At the DFT (PBEsol) level, CaCuLaNi (space group Amm2, #38) (remark: doubtful) shows an average Fermi velocity of 3.428 10⁵ m/s.

According to vdW-DF-cx, Au3Ir (space group Pm-3m, #221) (lattice parameters set to IrPd3 values) has an average Fermi velocity of 4.465 10⁵ m/s.

According to r2SCAN+D3(BJ)-ATM+SOC, Pt2CdAl (space group P4/mmm) (remark: doubtful) has an average Fermi velocity of 7.451 10⁵ m/s.

According to PBEsol+SOC, Cu2LaSc (space group Fm-3m, #225) (remark: doubtful) has an average Fermi velocity of 2.826 10⁵ m/s.

According to HSEsol, MoTa2Zn (space group P4/mmm, #123) (remark: doubtful) has an average Fermi velocity of 4.953 10⁵ m/s.

According to WC, AuSbSn (space group F-43m, #216) has an average Fermi velocity of 6.753 10⁵ m/s.

At the r2SCAN+SOC level, SrPdCu2 (space group R-3m) (on the lattice of SrAgCu2) shows an average Fermi velocity of 6.796 10⁵ m/s.

At the DFT (r2SCAN) level, Ni2AgZn (space group Fm-3m) (at 16 GPa) (remark: doubtful) shows an average Fermi velocity of 6.467 10⁵ m/s.

According to M06-SX, BaCaGaIr (space group R3m, #160) (remark: doubtful) has an average Fermi velocity of 3.912 10⁵ m/s.

At the rev-vdW-DF2 level, La2TiY (space group Pmmm, #47) (lattice parameters set to La2YSc values) (remark: doubtful) shows an average Fermi velocity of 2.311 10⁵ m/s.

At the DFT (PBEsol) level, ordered Zr0.5Hf0.5N (space group P-6m2, #187) (remark: doubtful) shows an average Fermi velocity of 4.832 10⁵ m/s.

At the DFT (r2SCAN) level, CoRuScZr (space group P4mm, #99) (-1.2% (100) biaxial strain) (remark: doubtful) shows an average Fermi velocity of 3.543 10⁵ m/s.

At the vdW-DF-cx level, AlHfZr2 (space group P4/mmm, #123) (remark: doubtful) shows an average Fermi velocity of 2.901 10⁵ m/s.

According to SOGGA11, AgRuW2 (space group Cmmm, #65) (remark: doubtful) has an average Fermi velocity of 4.431 10⁵ m/s.

According to r2SCAN-L, CuZr3 (space group P4/mmm, #123) (remark: doubtful) has an average Fermi velocity of 2.587 10⁵ m/s.

According to DFT (r2SCAN), AuHfInZn (space group F-43m, #216) (remark: doubtful) has an average Fermi velocity of 4.966 10⁵ m/s.